When Cr in an interstitial position in zinc blende InP is calculated with r2SCAN+rVV10, the Bader charge on Cr for defect charge state q = +2 is 0.93 e and the Bader charge on Cr for defect charge state q = +1 is 0.78 e.
When a Zn atom (bonded to 4 O at 1.90 to 2.08 Å) in InGaZnO4 (amorphous, quench rate = 3 K/ps) (no defects, quench #4) is calculated with HSE06 on r2SCAN geometries (remark: such values missed their lab check; a learned potential made the glass), the nuclear quadrupole coupling constant C_Q of ⁶⁷Zn is 35.8 MHz.
When wz-AlN with Y on 8.33% of all cation sites, added plane by plane to adjacent (0001) layers (monodomain state, Al44Y4N48 cell at its equilibrium lattice parameters) is calculated with r2SCAN+rVV10, the clamped-ion term e33^(0) is -0.47 C/m2, the e33, ionic part is 2.02 C/m2 and the clamped-ion elastic stiffness constant c33 is 437 GPa.
When Sc2Ni (Fd-3m) (geometry optimized at the r²SCAN level) is calculated with LAK + Boltzmann transport with a constant relaxation time (remark: the same calculation in r2SCAN missed its lab check on Hall coefficients for a constant mean free path), the ordinary R_H (295 K, B → 0) is 9.19 ×10⁻¹⁰ m³/C.
We ran PBE0-D3(BJ) on the gas-phase reaction MoF4(OH) → MoF3(OH) + F and found that its BDE at 298 K is 412.8 kJ/mol and its entropy change of the reaction at 298 K and 1 bar is 155 J/(mol K).
When interstitial F in amorphous In-Ga oxide (In:Ga = 1:2) (at a site where it rests at charge -1 as a fluoride ion, with F bonded to Ga at 1.95 Å, In at 2.11 Å, Fermi level at the conduction band minimum, against ½F2) is calculated with DFT-r2SCAN (remark: a learned potential made the glass; not checked against measurements; one site in one model), the E^f (q = -1) is -3.62 eV.
We ran B3LYP-D4/C-PCM on the first transition state in the aqueous cleavage of the Si-N bond of Si(NHSiH3)2F-NHSiH3 (a cluster model of silicon nitride) by H2O2 (keeping its O-O bond) (3 further explicit waters, etchant at 1 mol/L, associative path; at this point: Si-O forms and H transfer) and found that its d(Si–N) for the bond to the leaving group is 1.732 Å, its imaginary frequency magnitude is 466 cm^-1, its incipient Si–O bond length is 1.973 Å and its ∠(forming bond, bond to LG) is 85 °.
We ran r2SCAN-D4//ωB97X-D3(BJ) on the gas-phase ion-pair formation e⁻ + ReO3Me → ReO3⁻ + CH3⁺ + e⁻ (remark: not checked against measurements) and found that its 0 K thermochemical limit for the reaction is 10.31 eV.
We ran LAK on r2SCAN geometries on an O atom (bonded to 2 In and 1 Zn; 3.31 Å from the defect) at interstitial H (charge -1; as a hydroxyl; nearest metals Zn at 2.5 Å, In at 2.7 Å, Zn at 2.7 Å, In at 3.0 Å and Ga at 3.1 Å) in a-InGaZnO (In:Ga:Zn = 2:2:1) (remark: such values missed their lab check; a learned potential made the glass; metals trap two of the electrons, and in HSE06 such forms are almost never as stable as charge +1) and found that its ¹⁷O quadrupole coupling constant (C_Q) is 5.28 MHz.
We ran r2SCAN with semicore states on a Ga atom (bonded to 4 O at 1.81 to 1.92 Å) (the lower in coupling of 2 such) in amorphous Ga-Zn oxide (Ga:Zn = 1:2) (defect-free, quenched sample 1) (remark: such values missed their lab check; a learned potential made the glass; the sign means little, as η is near 1) and found that its C_Q (e²qQ/h) of ⁷¹Ga is -27.7 MHz.
We ran optB88-vdW//rev-vdW-DF2 on tetragonal Ni12P5 (remark: not checked against measurements; has imaginary modes) and found that its formation free energy at 200 °C with harmonic phonons, referenced to solid Ni and black phosphorus is -0.442 eV/atom, its formation free energy at 300 °C with harmonic phonons, referenced to solid Ni and black phosphorus is -0.445 eV/atom and its formation free energy at 400 °C with harmonic phonons, referenced to solid Ni and black phosphorus is -0.448 eV/atom.
We ran RPBE on Ge replacing Ru in RuSi (Pm-3m) (remark: not checked against measurements) and found that its formation energy relative to the most stable Ge site in the extreme Ru-rich limit, where a native defect has zero formation energy is 3.49 eV, its formation energy relative to the most stable Ge site in the extreme Si-rich limit, where a native defect has zero formation energy is 1.01 eV and its formation energy relative to the most stable Ge site, at the midpoint of the chemical potential range is 2.25 eV.
When H interstitial in amorphous In-Ga-Zn-O (In:Ga:Zn = 1:4:1) (mean over sites, E_F = E_CBM, vs. ½H2) is calculated with DD-PBE0 (remark: a learned potential made the glass; not checked against measurements; some of its traps are shallow in r2SCAN, and may ionise in a larger cell), the E^f (q = -1) is -0.08 eV.
When interstitial Si in quartz (SiO2) (P3221) (charge +1, spin 1/2, about C1 symmetry, nucleus: Si with 3 O at 1.59 to 1.62 Å and 1 Si at 2.30 Å, 2.3 Å from the atom with the most spin) is calculated with DD-PBE0 on HSE06 geometries (remark: the state is in doubt), the Voronoi spin population of the atom is 0.139 electrons.
When O vacancy near the amorphous Al2O3/amorphous In3GaZn2O8 interface (0.4 Å from interface 1 in a-Al2O3, coordinated by 3 Al) is calculated with HISS (remark: one site in one model; one charge is only metastable; not converged with the cell's size; a lower structure may be missing; the same calculation in HSE06 missed its lab check), the (+2/+1) charge transition level above the VBM of amorphous In3GaZn2O8 is 5.59 eV and the (+2/0) charge transition level above the VBM of amorphous In3GaZn2O8 is 4.51 eV.
We ran DFT-r2SCAN on an O atom (neighbours Zn at 1.95 Å (which has 4 O), Zn at 2.06 Å (4 O), In at 2.19 Å (5 O), In at 2.23 Å (6 O); 2.4 Å from the defect) at interstitial H (charge 0; as H on metal; nearest metals Zn at 1.8 Å, In at 2.3 Å, In at 2.8 Å, Zn at 3.0 Å and Ga at 3.1 Å) in a-InGaZnO (In:Ga:Zn = 3:1:2) (remark: a learned potential made the glass; the structure isn't a minimum in HSE06; this form is never the stable one in HSE06) and found that its s-orbital spin population in the atom's PAW sphere is 0.005 electrons and its p-electron spin moment of the atom within its PAW sphere is 0.069 electrons.